Calculated properties

R-3m CaCN2(01-12) on top of P3221 SiO2(10-10)
functional: r2SCAN+rVV10
minimum distance across the interface d_min: 1.72 Å

Ti8N5 (space group P-4m2, No. 115), partner: sapphire(0001), face: (1 0 0)
functional: a learned potential, on a structure that it relaxed and DFT didn't
work of adhesion W_ad with α-Al₂O₃(0001) from a machine-learning potential (structure relaxed with that potential, not DFT): 1.03 J/m2
MLIP wetting ratio on sapphire(0001) (MLIP-relaxed structure, no DFT relaxation): 0.25

P63/mmc LaSeF(10-10) on P-4m2 Si3Ge(210) [diamond structure (310)], fit 2
functional: r2SCAN+rVV10
work of separation: 0.553 J/m2
minimum distance across the interface d_min: 1.70 Å
interface dipole: -1.39 eV

Ni3Al on amorphous Al2O3
functional: DFT-r2SCAN
remark: a learned potential made the glass
work function of the separated electrode: 4.38 eV
W_sep (unrelaxed): 1.53 J/m2

P-3m1 TiS2(0001) covered by C2/c Y2SiO5(20-1)
functional: r2SCAN+rVV10 with HSE06 band edges
E_v(film) - E_v(substrate): -2.45 eV
E_c(film) - E_c(substrate): 3.49 eV

Y3Si5/Si(111) contact
functional: r2SCAN with HSE06 band edges
remark: this method failed a lab check: a barrier's change on adding atoms
n-type barrier height: 0.193 eV
p-type barrier height: 0.926 eV

P63/mmc ZrNi3(0001) on top of I4/mcm Hf2Ge(112)
functional: r2SCAN+rVV10
work of separation: 3.82 J/m2
minimum distance across the interface d_min: 2.43 Å
Φ(film) − Φ(substrate): 0.999 eV

P63/mmc Nb2AlC(0001)/P-4m2 AlInP2(112) [zincblende (110)] Schottky contact
functional: r2SCAN+rVV10 with HSE06 band edges
remark: this method failed a lab check: a barrier's change between two metals on one substrate
n-type barrier height: 0.624 eV
p-type barrier height: 1.56 eV

ScAs/GaAs(110) contact
functional: r2SCAN with HSE06 band edges
remark: this method failed a lab check: a barrier's change between two contacts on one III–V crystal; this method failed a lab check: a barrier's change between two nitrides or other such compounds on Si or Ge
n-type barrier height: 0.816 eV
p-type barrier height: 0.410 eV
experimental value: ScAs on GaAs: Schottky barrier for electrons = 0.81 eV (approximate; depends on GaAs orientation and deposition)

Cmc21 SrBi2Ta2O9(110) covered by P63/mmc WS2(0001)
functional: r2SCAN+rVV10 with HSE06 band edges
E_v(film) - E_v(substrate): 1.55 eV
E_c(film) - E_c(substrate): -0.684 eV

Fm-3m Pt(100) on P21/c NdCuS2(011)
functional: r2SCAN+rVV10
minimum distance across the interface d_min: 2.27 Å
interface dipole: 1.17 eV

Pnma GeSe(100) covered by Pnma BeAl2O4(100)
functional: r2SCAN+rVV10 with HSE06 band edges
E_v(film) - E_v(substrate): -3.22 eV
E_c(film) - E_c(substrate): 3.86 eV

F-43m ScNiSb(100) on Fd-3m Ge(100)
functional: r2SCAN+rVV10
work of separation: 1.74 J/m2
minimum distance across the interface d_min: 2.25 Å
interface dipole: -0.569 eV

P21/c XeF4(10-2) on Pm-3m BaSnO3(110)
functional: r2SCAN+rVV10
work of separation: 2.13 J/m2
minimum distance across the interface d_min: 2.00 Å
interface dipole: 1.79 eV

1L-SnS2 in contact with graphite
functional: r2SCAN+rVV10 with HSE06 band edges
remark: this method failed a lab check: a barrier's change between two contacts, against spectra
n-type barrier height: 0.259 eV
p-type barrier height: 2.20 eV

F-43m BAs(110) covered by Fm-3m CaF2(111)
functional: r2SCAN+rVV10 with HSE06 band edges
E_v(film) - E_v(substrate): -5.67 eV
E_c(film) - E_c(substrate): 2.07 eV